{"formula": "orthorhombic Ni2Si", "sg": "#62", "case": "Ni randomly substituted for Si, 3.1 defects per 100 lattice sites, i.e. 9% of the Si sublattice", "xc": "DFT-PBEsol", "mass density [g/cc]": 7.77, "ΔV/V0 vs. the defect-free crystal with equal site count (uncertainty ≥ 0.5 percentage points) [%]": -0.2}